Calculations on a complex of a Si dopant on a Hf site and a W dopant on a Hf site in monoclinic hafnium(IV) oxide (N↑ − N↓ equivalent to 1 μB at q = +3 and 0 μB at q = +2) with r2SCAN meta-GGA (remark: the same atoms are lower as another defect; one charge would lose its carrier to a band; from an extrapolated curve; such values missed their lab check) yield a Franck–Condon relaxation energy in charge state +3 after a vertical transition from charge state +2 of 1.01 eV and an electron–phonon coupling strength (Huang–Rhys factor) in charge state +3, from the geometry of charge state +2 of 34.
With r²SCAN ΔSCF on r²SCAN+rVV10 geometries, we obtain for a C atom (bonded to 3 H and C; one of 2 alike) of intact adsorbed HNEt2 on Ru(0001)-(2×2) with 0.25 ML of O in hcp sites (adsorbed at a surface density of 0.99 × 10¹⁴ per cm²) (remark: not checked against measurements; the hole is probably overscreened in this small cell) a core-level C 1s binding-energy shift (relative to C bonded to 3 H and C in gaseous HNEt2, after adding the adsorbate-free surface's work function) of -0.71 eV and a final-state (screening) part of the C 1s shift (relative to C bonded to 3 H and C in gaseous HNEt2, after adding the adsorbate-free surface's work function) of -1.90 eV.
Calculations on the gas-phase reaction Ir(acac)(cod) + HCOOH → Ir(HCOO)(cod) + acacH (Hacac: acetylacetone (enol), acac: acetylacetonate, cod: 1,5-cyclooctadiene) with transition-state theory with Eckart tunneling on ωB97M-V//ωB97X-D3(BJ) (remark: this method missed its lab check on rates) yield a common logarithm of the limiting high-pressure reaction probability per collision at 100 °C of -6.2, a common logarithm of the limiting high-pressure reaction probability per collision at 200 °C of -5.6, a common logarithm of the limiting high-pressure reaction probability per collision at 300 °C of -5.6 and a common logarithm of the limiting high-pressure reaction probability per collision at 400 °C of -5.6.
With r2SCAN meta-GGA, we obtain for an O vacancy near the interface of amorphous La2O3 on amorphous HfO2 (1.3 Å into the amorphous HfO2 from interface 1, at a site bonded to 3 Hf + 1 La) (remark: one site in one model; a metastable level in HSE06; the glass itself may hold the carrier; not converged with the cell's size; the same calculation in HSE06 missed its lab check) an E(-1/-2) − EV, with EV of amorphous La2O3 of 3.53 eV.